{"compound": "MoO2(NH3)Cl(ads) on β-Mo2N(001) (Mo/N-term.)", "method": "r²SCAN+rVV10//rev-vdW-DF2", "remark": "the same calculation in rev-vdW-DF2 missed its lab check; some starts fell apart, so it may be short-lived", "formation energy (against Mo(s), HCl(g), NH3(g), H2O(g) and H2(g)) [eV]": -5.16}
{"compound": "single germanium atom substituted into the palladium lattice 1.9 Å beneath the (100) face", "method": "r²SCAN+rVV10 on rescaled rev-vdW-DF2 geometries", "remark": "the same calculation in rev-vdW-DF2 missed its lab check on pure metals", "substitution energy (Ge taken from solid Ge, Pd returned to solid Pd) [eV]": -1.84, "segregation energy (from the like site 3.9 Å deep, negative if this site is favored) [eV]": -0.04}
{"compound": "bare C54-TiSi2(001) slab", "system": "reaction [C2H5O]* + HfCl4 → Cl* + [C2H5O]HfCl3 at a full inhibitor layer of ethanol (bound by EtOH → C2H5O* + H*; 5.1 per nm²), slab cell with a surface area of 1.57 nm²", "method": "r²SCAN+rVV10", "remark": "not checked against measurements; the slab has a lower form", "transition-state energy (relative to the separated reactants) [eV]": 0.30, "activation barrier (from the adsorbed state) [eV]": 0.65, "reaction energy (from the separated reactants to the adsorbed products) [eV]": 0.26, "reaction energy (from the separated reactants to the separated products) [eV]": 0.25}
{"compound": "bare W(110)", "system": "ordered monolayer of the alcohol C12H26O (R-OH → RO* + ½ H2, R = dodecyl), 3.54 molecules per nm², 1 per cell", "method": "rev-vdW-DF2", "number of gauche bonds in the tails [per cell]": 0, "mean number of bonds to the surface [per molecule]": 3, "mean bond length from the molecule's O to the surface's W [Å]": 2.20}